## triclinic AgBi₁₂In₁₉O₄₈ (P1)
r2SCANh results
calculated E_gap: 1.9 eV

## HfZrPd2Au4 (P2/c)
DFT (r2SCAN) results
ρ: 15.20 g/cm3
decomposition energy (negative if stable): -1 meV/atom
atomization energy per atom: 4.90 eV per atom
density of states at the Fermi level: 0.41 per eV per atom

## rhombohedral MnFe₂Sb₂(PO₄)₆ (R3̄)
r2SCAN+U results
shear modulus: 49 GPa
E: 119 GPa

## (001)-oriented monoclinic Ba₂NiGe₂ surface (P2₁/m)
DFT (r2SCAN) results
surface energy γ: 0.3 J/m2

## trigonal ordered InSe₀.₂₅S₀.₇₅ (P3m1)
r2SCAN+rVV10 results
calculated E_gap: 1.1 eV

## cubic TiVC₂ (Fd3̄m)
DFT (r2SCAN) results
incompressibility: 293 GPa

## tetragonal CsLaTi₂O₆ (P4/mmm)
DFT (r2SCAN) results
shear modulus: 42 GPa
E: 108 GPa

## orthorhombic RaCa₂La₉Cu₆N₁₂ (Amm2)
DFT (r2SCAN) results
specific surface energy of the easiest face in its most favourable termination: 0.46 J/m2